Simulation summary

amorphous Si3N4 with surface densities of 4.3 NH2 and 4.3 NH per nm², reaction N-H* + Hf(OtBu)4 → N-Hf(OtBu)3* + tBuOH (Hf(OtBu)4 = tetrakis(tert-butoxo)hafnium) at a full inhibitor layer of acetic acid (bound by AcOH + NH2* → C2H3O2* + NH3; 4.3 per nm²), less one molecule per cell,, A = 1.16 nm² per cell; rev-vdW-DF2//r2SCAN+rVV10 (remark: not checked against measurements; its edge-sharing tetrahedra may be unusually reactive; one patch of a glass that a learned potential made; the slab has a lower form); ETS relative to the separated reactants 1.25 eV; inhibitor-induced shift in transition-state energy (inhibited minus uninhibited surface, each at its best site) 1.90 eV; reaction energy from the separated reactants to the adsorbed products 1.19 eV; reaction energy from the separated reactants to the separated products 0.87 eV
methylated amorphous SiO2 with 2.8 Si-CH3/nm² and 1.4 OH/nm² (model of SiOCH), reaction O-H* + MoO2Cl2 → O-MoO2Cl* + HCl at a full inhibitor layer of acetylacetone (enol) (bound by Hacac + OH* → C5H7O2* + H2O; 0.7 per nm²), A = 1.45 nm² per cell; r2SCAN+rVV10 (remark: not checked against measurements; one patch of a glass that a learned potential made; the slab may have a lower form); ETS relative to the separated reactants 1.31 eV; activation energy from the adsorbed state 1.79 eV; reaction energy from the separated reactants to the adsorbed products 0.34 eV; reaction energy from the separated reactants to the separated products 0.73 eV
bare Cu(111), reaction HfCp(NMe2)3 → C11H22HfN3* + H* (by C-H scission; HfCp(NMe2)3 = (cyclopentadienyl)tris(dimethylamido)hafnium) at a full inhibitor layer of hexafluoroacetylacetone (enol) (bound by Hhfac → C5HO2F6* + ½ H2; 2.7 per nm²), less one molecule per cell,, 1.48 nm² cell; rev-vdW-DF2//r2SCAN+rVV10 (remark: not checked against measurements; an unconfirmed saddle; the inhibitors move aside, over an unknown barrier); ETS relative to the separated reactants -0.32 eV; activation energy from the adsorbed state 0.59 eV; inhibitor-induced shift in transition-state energy (inhibited minus uninhibited surface, each at its best site) 0.02 eV
amorphous TiO2 with 4.1 OH/nm², reaction [C6H5N]H* + Hf(NMe2)4 → [C6H5N]Hf(NMe2)3* + HNMe2 (Hf(NMe2)4 = tetrakis(dimethylamido)hafnium) at a full inhibitor layer of aniline (bound by aniline + OH* → C6H6N* + H2O; 2.7 per nm²), less one molecule per cell,, A = 1.46 nm² per cell; HSE06-D3(BJ)//r2SCAN+rVV10 (remark: not checked against measurements; one patch of a glass that a learned potential made); ETS relative to the separated reactants -0.68 eV; activation energy from the adsorbed state 1.62 eV; reaction energy from the separated reactants to the adsorbed products -1.46 eV; reaction energy from the separated reactants to the separated products -1.01 eV
bare (110) face of molybdenum, reaction MoO2(acac)2 → C10H13MoO6* + H* (by C-H scission; MoO2(acac)2 = bis(acetylacetonato)dioxomolybdenum) at a full inhibitor layer of acetic acid (bound by AcOH → C2H3O* + O* + ½ H2; 3.9 per nm²), A = 1.54 nm² per cell; optB88-vdW//r2SCAN+rVV10 (remark: not checked against measurements); ETS relative to the separated reactants 0.58 eV; activation energy from the adsorbed state 3.32 eV; inhibitor-induced shift in transition-state energy (inhibited minus uninhibited surface, each at its best site) 6.32 eV; reaction energy from the separated reactants to the adsorbed products 0.04 eV
amorphous Al2O3 with 7.2 OH/nm², reaction O-[C4H12NSi]* + AlMe2(OiPr) → O-AlMe(OiPr)* + [C4H12NSi]Me (AlMe2(OiPr) = isopropoxodimethylaluminium) at a full inhibitor layer of bis(dimethylamino)dimethylsilane (bound by SiMe2(NMe2)2 + H* → SiC4H12N* + C2H7N; 1.8 per nm²), less one molecule per cell,, A = 1.11 nm² per cell; rev-vdW-DF2//r2SCAN+rVV10 (remark: not checked against measurements; from a constrained structure, not a true saddle; one patch of a glass that a learned potential made; other bonds change too; the slab has a lower form); ETS relative to the separated reactants -0.46 eV; activation energy from the adsorbed state 1.75 eV
bare Ru(0001), reaction HfI4 → HfI3* + I* at a full inhibitor layer of acetylacetone (enol) (bound by Hacac → C5H7O2* + ½ H2; 2.5 per nm²), less one molecule per cell,, 1.57 nm² cell; optB88-vdW//r2SCAN+rVV10 (remark: not checked against measurements; from a constrained structure, not a true saddle; the inhibitors move aside, over an unknown barrier); ETS relative to the separated reactants -3.30 eV; inhibitor-induced shift in transition-state energy (inhibited minus uninhibited surface, each at its best site) 1.34 eV
unpassivated monoclinic HfO2(-111) surface, reaction Hf(NEtMe)4 → Hf(NEtMe)3* + NEtMe* (dissociative adsorption), A = 1.31 nm² per surface cell; RPBE//r2SCAN+rVV10 (remark: r2SCAN+rVV10 missed its lab check on barriers; a higher saddle may lie on the way; a lower path may exist; crowded by its periodic images; the saddle covers only a later part of the step); ETS relative to separated reactants 1.38 eV; backward reaction barrier 0.35 eV
bare C54-TiSi2(001), reaction Hf(NMe2)4 → C8H23HfN4* + H* (by C-H scission; Hf(NMe2)4 = tetrakis(dimethylamido)hafnium) at a full inhibitor layer of bis(dimethylamino)dimethylsilane (bound by SiMe2(NMe2)2 → SiC4H12N* + C2H6N*; 1.3 per nm²), 1.57 nm² cell; optB88-vdW//r2SCAN+rVV10 (remark: not checked against measurements; the slab has a lower form); ETS relative to the separated reactants 0.70 eV; activation energy from the adsorbed state 1.58 eV; inhibitor-induced shift in transition-state energy (inhibited minus uninhibited surface, each at its best site) 3.00 eV
amorphous TiSi2O6, reaction Ti-O + H2O → Ti-OH + H-O of one molecule with one Ti-O bond, lowest found in a search over such bonds; PBE0-D3(BJ) on r2SCAN+rVV10 geometries (remark: barely checked against measurements; a learned potential made the glass; probably about 0.2 eV too low, to judge by coupled cluster on molecules; the search is unsure in glasses with a metal); transition-state energy relative to the gas-phase molecule and pristine glass -0.48 eV
native oxide of Co metal (wurtzite CoO(0001) model, 5.7 bridging OH groups per nm²), reaction O-H* + Hf(NMe2)4 → O-Hf(NMe2)3* + HNMe2 (Hf(NMe2)4 = tetrakis(dimethylamido)hafnium) at a full inhibitor layer of aniline (bound by aniline + OH* → C6H6N* + H2O; 3.6 per nm²), less one molecule per cell,, A = 1.40 nm² per cell; HSE06-D3(BJ)//r2SCAN+rVV10 (remark: not checked against measurements; the reference layer relaxed to a lower form); ETS relative to the separated reactants 0.15 eV; activation energy from the adsorbed state 1.25 eV
amorphous Ta2O5 with 4.7 OH/nm², reaction [C5H13O2Si]* + Ru(tmm)(CO)3 → [C5H13O2Si]Ru(tmm)(CO)2* + CO (Ru(tmm)(CO)3 = tricarbonyl(trimethylenemethane)ruthenium) at a full inhibitor layer of trimethoxy(propyl)silane (bound by Si(nPr)(OMe)3 + H* → SiC5H13O2* + CH4O; 1.6 per nm²), A = 1.27 nm² per cell; rev-vdW-DF2//r2SCAN+rVV10 (remark: not checked against measurements; an unconfirmed saddle; one patch of a glass that a learned potential made; the slab has a lower form); ETS relative to the separated reactants 1.29 eV; activation energy from the adsorbed state 1.91 eV
hydroxylated m-ZrO2(-111) slab carrying 4.5 bridging OH per nm², reaction O-H* + MoO2Cl2 → O-MoO2Cl* + HCl at a full inhibitor layer of acetic acid (bound by AcOH + OH* → C2H3O2* + H2O; 4.5 per nm²), less one molecule per cell,, A = 1.33 nm² per cell; optB88-vdW//r2SCAN+rVV10 (remark: not checked against measurements); ETS relative to the separated reactants -0.73 eV; activation energy from the adsorbed state 1.18 eV; inhibitor-induced shift in transition-state energy (inhibited minus uninhibited surface, each at its best site) 1.13 eV; reaction energy from the separated reactants to the separated products -0.80 eV
bare (110) face of tungsten, reaction [C5H4N]* + Mo(PhEt)2 → [C5H4N]Mo(PhEt)* + PhEt (Mo(PhEt)2 = bis(ethylbenzene)molybdenum) at a full inhibitor layer of pyridine (bound by pyridine → C5H4N* + ½ H2; 4.7 per nm²), less one molecule per cell,, A = 1.48 nm² per cell; optB88-vdW//r2SCAN+rVV10 (remark: not checked against measurements; a structure isn't fully relaxed; from a constrained structure, not a true saddle; the top may be a constrained point on the way into the layer); ETS relative to the separated reactants 1.74 eV
clean TiN (100) facet, reaction MoO2Cl2 → MoO2Cl* + Cl* at a full inhibitor layer of hexanethiol (bound by HexSH → C6H13S* + ½ H2; 5.6 per nm²), A = 1.78 nm² per cell; rev-vdW-DF2//r2SCAN+rVV10 (remark: not checked against measurements; from a constrained structure, not a true saddle; the inhibitors move aside, over an unknown barrier; the top may be a constrained point on the way into the layer); ETS relative to the separated reactants 1.89 eV; inhibitor-induced shift in transition-state energy (inhibited minus uninhibited surface, each at its best site) 5.14 eV
organosilicate glass (SiCOH) with CH3/Si = 2/3 (Si27C18O45H54 model), reaction Si-O + NH3 → Si-NH2 + H-O of one molecule with one Si-O bond, scission of a representative 1.61 Å bond, with 4 O around the attacked silicon and 2 Si subtending 145° at the leaving oxygen; r2SCAN+rVV10 (remark: barely checked against measurements; the glass is a bond-switching model; probably about 0.2 eV too low, to judge by coupled cluster on molecules); transition-state energy relative to the gas-phase molecule and pristine glass 1.59 eV; E_act with respect to the molecule's most favorable state next to the bond 2.00 eV